Computed values

GGA-PBEsol run on Zr3Ta3NiGe2 [P-62m] finished: mean atomic volume = 17.5 Å3/atom
r2SCAN meta-GGA run on La3Rh7Au2 [C2/m], neutral Rh vacancy defect (VRh) (6-fold site), 36-atom host supercell finished: electronic density of states near the Fermi level (within about 0.4 eV) = 0.739 states/eV per atom
r2SCAN meta-GGA run on Co4PdNi [P-6m2], (11-20) surface, 5.1 Å film finished: electronic density of states near the Fermi level (within about 0.2 eV) = 0.865 states/eV per atom, highest spin magnetic moment among all atomic sites = 2.151 μ_B
HSE06 hybrid DFT run on Ba2RuO2Se2 [C2/m], (010) surface, d_slab = 8.0 Å finished: conduction band minimum below the vacuum level = 2.77 eV
HISS run on Au3In4Sb2 [Immm] finished: theoretical electronic band gap = 0.00 eV
GGA-PBEsol run on Cs2RuO2Cl4 [I4/mmm], (101) surface, d_slab = 11.6 Å finished: theoretical minimum direct band gap = 1.356 eV
r²SCAN+D3(BJ)-ATM run on LiLuTe2 [P-3m1], (11-20) surface, d_slab = 6.3 Å finished: conduction band minimum below the vacuum level = 3.67 eV
LAK run on Hf4Ru7Si6 [Im-3m], neutral Ru vacancy (6-fold site), 34-atom cell finished: electronic density of states near the Fermi level (within about 0.4 eV) = 0.606 states/eV per atom